With PBE0-D3(BJ)//ωB97X-D3(BJ), we obtain for gaseous Ru(OAc)3⁺ (triplet, cation of: tris(acetato)ruthenium) (remark: the singlet is spin-contaminated, so the true gap is probably about twice this) an electronic energy of the singlet relative to the triplet of 0.35 eV.
Calculations on aqueous-phase silicon–nitrogen bond hydrolysis assisted by HF in silicon nitride modeled as the Si(OH)3-N(SiH3)2 cluster (3 further explicit waters, etchant at 1 mol/L, associative path) with ωB97M-V/SMD//B3LYP-D4 (remark: this method missed its lab check; ωB97M-V's Si-N barriers are far below those from measured etch rates) yield a Gibbs energy barrier at 25 °C (largest rise from the reactants or any minimum reached first) of 80.5 kJ/mol, a log10 of the Eyring rate per bond in s⁻¹ (25 °C, 1 mol/L of etchant) of -1.3 and a log10 of the second-order Eyring rate constant per bond in L mol⁻¹ s⁻¹ (25 °C, dilute limit) of -1.3.